Simulation summary

DFT (r2SCAN) gives carbon replacing silicon at the Shockley partial of 30° character in cubic silicon (Si) in Fd3̄m (Burgers vector 1/6⟨112⟩, line along ⟨110⟩, glide plane (111), core structure: glide set, with its core atoms paired along the line, one defect per 15.4 Å of line) (remark: this method missed its lab check) a dislocation binding energy of the defect with charge 0, positive if attractive of 0.64 eV.